DFT results

When the (102) surface plane of IrMnSi in Pnma is calculated with DFT (r2SCAN), the surface energy per unit area is 2.07 J/m2. We ran r²SCAN+U on Fe3MoO6 in Ia-3 (remark: the magnetic order is undecided) and found that its net magnetic moment μ is 0.00 μB per atom.